DFT results

crystal & space group & system & theory & remark & result & measured \\
\hline
SnPtGe & F$\bar{4}$3m, #216 & - & optB88-vdW & - & lowest ω$_{opt}$(Γ) (< 0 if imaginary) 121.2 cm-1 & - \\
MgMoN$_{2}$ & P6$_{3}$/mmc, #194 & - & DFT-HSE06 & doubtful: the step to a band edge, which was taken from another method's bands, may not hold here & calculated maximum gap around the Fermi energy 1.292 eV; calculated energy separation between the highest filled and lowest empty states 1.292 eV & - \\
Ba$_{2}$Pd$_{6}$BSb & C2/m, #12 & neutral barium-site vacancy, 30-atom supercell, referenced to the pure elements & r2SCAN+SOC & doubtful: it includes the strain energy of another functional's geometry & energy of formation 3.51 eV & - \\
Au3In4 & I-43d & neutral Au-on-In antisite, 28-atom cell, Au-rich & DFT-r2SCAN & - & energy of formation -0.02 eV & - \\
TiMoAg3Al3 & Pmmm & - & PBEsol+DMFT & - & calculated E$_{gap}$ 0.00 eV & - \\
YNbSn & P4/nmm, #129 & (100) face, 4.2 Å slab & rev-vdW-DF2 & doubtful: it includes the strain energy of another functional's geometry & surface formation energy 1.57 J m⁻² & - \\
SrZnSi & P6$_{3}$/mmc, #194 & - & DFT-HSE06 & doubtful: it includes the strain energy of another functional's geometry & E$_{f}$ -0.45 eV/atom & - \\
AgCu$_{6}$ & R$\bar{3}$, #148 & indium-for-silver substitution, on 1 of 4 sublattice sites & r2SCAN+SOC & - & density of states within about 0.4 eV of the Fermi energy 0.281 states/eV per atom & - \\
Ni$_{4}$S & - & (001)-oriented film, ca. 10 Å thick & DFT-PBEsol & - & a 4.628 Å; lattice constant b 4.628 Å; average nearest-neighbour interatomic distance 2.148 Å; distance between the outermost atomic planes 8.738 Å & - \\
NiVO4 & C2/m & (001) surface, 6.0 Å film & DFT-HSE06 & - & calculated E$_{gap}$ 1.55 eV & - \\
ZrRu$_{2}$Sn & Fm$\bar{3}$m, #225 & neutral tin-site vacancy, 32-atom host supercell & DFT-r2SCAN & - & average nearest-neighbor outward relaxation at the defect site 0.026 Å; largest displacement of a host atom 0.067 Å & - \\
WSTe & Pmma & sheet, 3 layers & DFT (LDA) & - & VBM depth below vacuum 5.02 eV & - \\
cubic zirconium(IV) nitride & - & indium-for-zirconium substitution, on 1 of 12 sublattice sites & DFT-r2SCAN & - & calculated maximum gap around the Fermi energy 1.388 eV; calculated energy separation between the highest filled and lowest empty states 0.000 eV & undoped Zr3N4 (cubic Th3P4 type, I-43d): band gap 1.6 eV (direct; spectroscopy combined with theory, soft X-ray spectroscopy) \\
Ga5AlAs3Sb3 & Pm & Zn substituting for Ga (site 3 of 5), 1 in 10 & DFT-PBEsol & - & a 7.173 Å; lattice constant b 4.151 Å; unit-cell edge length c 10.30 Å; average nearest-neighbor distance at the 4-coordinate dopant site 2.532 Å; relative change in mean atomic volume -0.702 % & - \\
Mg$_{2}$InBi & Pmmn, #59 & mercury-for-indium substitution, on 1 of 8 sublattice sites & DFT-r2SCAN & doubtful & energy of substitution -0.24 eV & - \\
HfSnSe2Te2 & P-3m1 & - & HSE06+D3(BJ) & - & density of states within about 0.4 eV of the Fermi energy 0.103 states/eV per atom & - \\
BaH$_{2}$SiP$_{4}$O$_{14}$ & P$\bar{1}$, #2 & - & DFT-HSE06 & - & calculated maximum gap around the Fermi energy 7.827 eV; calculated energy separation between the highest filled and lowest empty states 7.827 eV & - \\
RuAsO$_{4}$ & I4$_{1}$md, #109 & sulfur-for-oxygen substitution (next to 2 As and 1 Ru), on 1 of 16 sublattice sites & DFT-PBEsol & doubtful: the cell isn't fully relaxed & density of states within about 0.4 eV of the Fermi energy 0.402 states/eV per atom & - \\
SrPt$_{2}$In$_{3}$ & Cmcm, #63 & (110) face, 6.7 Å slab & SG4 & - & WF 2.21 eV & - \\
Fe$_{3}$In$_{2}$Si$_{3}$ & P$\bar{1}$, #2 & - & DFT-HSE06 & - & volume 13.6 Å³/atom & - \\
Sr2Zn2GeSn & P-6m2 & (11-20) surface, 8.9 Å film & HSE12 & doubtful: this k-mesh is coarse for a metal & VBM depth below vacuum 3.75 eV & - \\
Ti$_{3}$Mo$_{2}$ & - & (0001)-oriented film, roughly 9 Å in thickness, a {111} face of the cubic parent, outermost titanium substituted with niobium & MS0 & - & calculated E$_{gap}$ 0.00 eV & - \\
MnAlSi & I4mm, #107 & - & DFT-r2SCAN & - & C$_{44}$ 209.0 GPa; Poisson's ratio (Voigt–Reuss–Hill average) 0.179; longitudinal sound velocity v$_{l}$ (polycrystalline) 8.773 km s⁻¹; transverse elastic wave velocity in the polycrystal 5.484 km s⁻¹; Θ$_{D}$ (elastic) 788.6 K & - \\
Zr$_{2}$BN & Cmcm, #63 & (001) face, 12.7 Å slab & DFT-r2SCAN & - & surface formation energy 2.58 J m⁻² & - \\